crystal & space group & system & functional & result \\
\hline
LiScHf$_{2}$N$_{4}$ & I-4m2, tetragonal & - & r²SCAN, fully quasi-harmonic & r2SCAN full-QHA average linear CTE at 300 K 12.1 ×10⁻⁶ K⁻¹ \\
SrIrN & P4/mmm, tetragonal & - & rev-vdW-DF2 & ΔH$_{f}$ -0.7 eV/atom \\
LaRhCd & P-62m, hexagonal & - & r²SCAN & ΔH$_{f}$ -0.6 eV/atom \\
chalcopyrite ZnSiAs$_{2}$ & I-42d, tetragonal & temperature: 300 & GGA-PBEsol & PBEsol κ$_{lat}$ enhancement from full isotopic enrichment of all elements at T = 300 K 3.3 % \\
K$_{2}$PdBi & Cmcm, orthorhombic & - & r²SCAN+rVV10 & largest intraband plasma frequency 2.67 eV; plasma frequency anisotropy ω$_{p}$,max/ω$_{p}$,mid 1.2 \\
Th$_{2}$SiP & R-3m, rhombohedral & wavelength: 633, thickness: 10 & PBEsol, from the optical spectrum & free-carrier plasma energy 3.98 eV \\
SrAu$_{2}$Ge$_{2}$ & P4/nmm, tetragonal & - & r²SCAN & ΔH$_{f}$ -0.5 eV/atom \\
VBr3 & R-3 & - & r²SCAN+rVV10, averaged at 300 K & ⟨m$_{h}$*⟩ 7.86 m_0 \\
PO$_{2}$ & Cc, monoclinic & - & HSE & atomic volume 15 Å³ per atom \\
CaAl4 & I4/mmm & - & r²SCAN & electrical resistivity at 300 K 23 μΩ·cm \\
Sr$_{2}$OI$_{2}$ & Ibam, orthorhombic & - & HSE & theoretical band-gap energy 4.3 eV \\
CaSnF$_{5}$ & P-1, triclinic & - & HSE & theoretical minimum direct energy gap 5.11 eV \\
YRu2B2 & Fddd & - & r²SCAN & total solar absorptance of a smooth, flat surface 48 %; plasmonic FOM (−Re ε/Im ε) at 633 nm 0.00; reflectance (633 nm) 52 %; T$_{vis}$ (daylight, 10 nm thick film) 23 %; reflectivity difference ΔR between polarisations at λ = 633 nm 6 points; ratio of the second-largest to the largest principal plasma energy 0.86 \\
AuSiP & R3m, rhombohedral & - & HSE & theoretical minimum direct energy gap 1.58 eV \\
Na$_{3}$TlF$_{6}$ & R3, rhombohedral & - & r²SCAN & optical dielectric constant 2.10 \\
Heusler Cu$_{2}$HfAl & Fm-3m, cubic & - & r²SCAN & electrical resistivity at 300 K 13 μΩ·cm \\
Sr$_{2}$CuRuN$_{2}$ & Pmmm, orthorhombic & - & a learned potential, on a structure that the potential relaxed and DFT didn't & V$_{MLIP}$ (MLIP-relaxed geometry, not DFT-relaxed) 17.85 Å³ per atom; energy of formation ΔE$_{f}$ from a machine-learned interatomic potential at the geometry optimized with that potential rather than DFT -0.344 eV/atom; energy relative to competing phases from a machine-learning potential, on a geometry optimized with the potential but not with DFT 112 meV atom⁻¹ \\
CsCuZnS$_{2}$ & I-4m2, tetragonal & - & the Wannier-Mott model (on r²SCAN's masses and permittivity) & exciton Bohr radius (Wannier-Mott model) 12.6 angstrom; Wannier-Mott exciton binding energy 0.110 eV \\
KNa2Cu3P2 & R-3m & - & r²SCAN+rVV10 & max. Brillouin FOM (n⁷p²/ρv) 11826.6 10⁻⁹ m² s/kg; pressure derivative of the average refractive index (dn/dP) 67.38 10⁻³ per GPa; maximum stress-optic coefficient 59.53 per TPa; maximum M$_{2}$ (longitudinal acoustic mode) 393.4 10⁻¹⁵ s³/kg \\
Sm3GaN & Pm-3m & - & r²SCAN & ΔH$_{f}$ -1.0 eV/atom \\
NaNiTe & P4/nmm & - & r²SCAN+rVV10 & ΔH$_{f}$ -0.5 eV/atom \\
LiMnAs & P4/nmm, tetragonal & - & r²SCAN+rVV10 & electron density-of-states effective mass 5.39 m_0; electron effective mass in the lightest direction 1.58 m_0; heaviest principal electron mass 4.55 m_0; energy separation to the next conduction band at the CBM 0.00 eV; valence-band DOS effective mass 2.44 m_0; hole effective mass in the lightest direction 0.61 m_0 \\
NaLi$_{3}$(BF$_{4}$)$_{4}$ & P2/m, monoclinic & - & r²SCAN & net spin moment 0.0 μB per atom \\
Zn$_{2}$InSi$_{2}$As$_{5}$ & C222$_{1}$, orthorhombic & - & r²SCAN+rVV10 & atomic volume 22 Å³ per atom \\
Hf3InH2 & Ama2 & - & r²SCAN+rVV10 & spin polarization of the current (negative for minority spin) 0.0 %; rms Fermi velocity 3.26 10⁵ m/s; smallest principal plasma frequency 3.27 eV; product of bulk resistivity and electron mean free path 13.7 10⁻¹⁶ Ω m²; ρλ figure of merit along the optimum axis 12.8 10⁻¹⁶ Ω m²; ρλ figure of merit along the least favorable axis 14.9 10⁻¹⁶ Ω m² \\
LuFe$_{2}$B$_{2}$ & I4/mmm, tetragonal & - & r²SCAN & ΔH$_{f}$ -0.4 eV/atom \\
HfAs & Fm-3m, cubic & - & r²SCAN & calculated density 10.70 g cm⁻³; decomposition energy ΔE$_{d}$ (compound minus competing phases) 94 meV atom⁻¹; E$_{coh}$ 5.67 eV/atom; Fermi-level density of states 0.45 per eV per atom \\
Li$_{2}$Zn$_{2}$SiTe$_{5}$ & C2, monoclinic & - & r²SCAN, averaged at 300 K & ⟨m$_{h}$*⟩ 0.61 m_0 \\
Sc2Pt3In & P-3m1 & - & r²SCAN & hyperbolic window width ΔE 0.00 eV; C* (CIE L*C*h) 21; CIELAB L* 74; red–green coordinate a* 6; yellowness (b*) 20; plasma energy (minimum over polarisation directions) 5.56 eV \\
Y$_{3}$Ni$_{4}$Pb$_{13}$ & Pm-3n, cubic & - & a learned potential, on a structure that the potential relaxed and DFT didn't & V$_{MLIP}$ (MLIP-relaxed geometry, not DFT-relaxed) 23.70 Å³ per atom; energy of formation ΔE$_{f}$ from a machine-learned interatomic potential at the geometry optimized with that potential rather than DFT -0.168 eV/atom; energy relative to competing phases from a machine-learning potential, on a geometry optimized with the potential but not with DFT 88 meV atom⁻¹ \\
ThTa$_{2}$O$_{7}$ & C2/m, monoclinic & - & r²SCAN & coherence fraction κ$_{C}$/(κ$_{P}$ + κ$_{C}$) at 300 K from r2SCAN BTE calculations 24 %; κ$_{L}$ anisotropy (max/min) at 300 K from the r²SCAN phonon BTE 2.46; κ$_{lat}$ along the lowest-conductivity axis (T = 300 K, BTE, r²SCAN) 1.85 W/mK; mean ratio of phonon line width to phonon frequency at 300 K (DFT-BTE, r2SCAN) 5.5 %; phonon thermal conductivity κ$_{ph}$ in the direction where it is highest, from the Boltzmann equation with r2SCAN at 300 K 4.56 W/mK; mean free path above which phonons carry half of the heat at 300 K (Boltzmann transport, r²SCAN) 6.4 nm \\
Nb$_{6}$ZnTe & Pm-3, cubic & - & r²SCAN & atomic volume 18 Å³ per atom \\